Calculated properties

Compound & Symmetry & System & Theory & Result & measured \\
\hline
BaPbSnO4 & Cmcm & - & DFT-PBEsol & calculated minimum direct band gap 2.842 eV & - \\
lithium silver oxide (LiAgO$_{2}$) & Pmna & in the PdAgO$_{2}$ lattice & DFT-HSE06 & calculated minimum direct band gap 2.167 eV & - \\
tetragonal YNbO4 & I41/a & - & DFT (LDA) & calculated minimum direct band gap 3.997 eV & YNbO4 (C2/c): optical gap 4.3 eV (luminescence excitation spectrum) \\
ordered Mg$_{0.2}$Hg$_{0.8}$Se & I-4m2 & - & HISS & calculated minimum direct band gap 0.748 eV; reciprocal of the direction-averaged inverse hole effective mass 0.173 m0 & - \\
CsCaP & P4/nmm & at 2 GPa & DFT-PBEsol & calculated minimum direct band gap 1.613 eV & - \\
RbPbIrH6 & P3m1 & - & mBJ & calculated minimum direct band gap 2.804 eV & - \\
CaPdO3 & P63mc & - & LAK & calculated minimum direct band gap 2.271 eV & - \\
potassium iridium sulfide (KIrS$_{2}$) & P-3m1 & - & DFT-PBEsol & calculated minimum direct band gap 1.361 eV & - \\
BeSe$_{3}$Te$_{2}$Zn$_{4}$ & Imm2 & uniaxially strained by -1.5% along [010], zero transverse strain & DFT-HSE06 & calculated minimum direct band gap 2.350 eV & - \\
Ag$_{2}$BiBr$_{2}$I$_{4}$Tl & P1 & - & DFT-HSE06 & calculated minimum direct band gap 2.982 eV & - \\
AsGaInP & P3m1 & (10-10)-plane biaxial strain: +1.6%, cell clamped out of plane & DFT-HSE06 & calculated minimum direct band gap 0.577 eV; strain energy 6.402 meV atom⁻¹; mean biaxial stress (tension positive) 2.543 GPa & - \\
yttrium scandium aluminum nitride (YScAlN$_{3}$) & P3m1 & +2.4% strain applied along the [1-100] axis & rev-vdW-DF2 & calculated minimum direct band gap 1.473 eV & - \\
Al$_{5}$N$_{2}$P$_{3}$ & R3m & -1.6% strain applied along the [11-20] axis & HISS & calculated minimum direct band gap 1.001 eV; strain energy 2.121 meV atom⁻¹; tension-positive uniaxial stress -2.710 GPa & - \\
pyrite-type GeN$_{2}$ & - & under 10 GPa pressure & mBJ & calculated minimum direct band gap 4.621 eV & - \\
TlHCl2 & R-3m & - & DD-r2SCANH+SOC & calculated minimum direct band gap 6.519 eV & - \\
CaFH$_{2}$Rb & P4/mmm & uniaxially strained by +1.6% along [100], zero transverse strain & DFT-HSE06 & calculated minimum direct band gap 4.253 eV & - \\